Calculations on CeOI [P4/nmm] with r2SCAN+rVV10 yield a Ce 5d electron count per atom (filled states) of 1.3, a centre of gravity of the occupied Ce 5d states with respect to the top of the valence band of -4.97 eV, a Ce 4f electron count per atom (filled states) of 1.2, a centre of gravity of the occupied Ce 4f states with respect to the top of the valence band of -0.54 eV, an O 2p electron count per atom (filled states) of 4.7 and a centre of gravity of the occupied O 2p states with respect to the top of the valence band of -4.82 eV.
With r²SCAN, we obtain for orthorhombic WCrP [#62] a mean atoms-in-molecules (AIM) charge on W of 0.69 e, a mean atoms-in-molecules (AIM) charge on Cr of 0.67 e and a mean atoms-in-molecules (AIM) charge on P of -1.36 e.
With r2SCAN+U, we obtain for triclinic ZnCoO(PO4) [#2] a hole effective mass at 3° from the c axis of 0.73 m₀, a hole mass 24° off [110] of 4.0 m₀ and a hole mass 12° off [1−10] of 11 m₀.
Calculations on Ca2MgV2O8·2H2O [P-1] with r²SCAN yield an E_form of -2.4 eV per atom.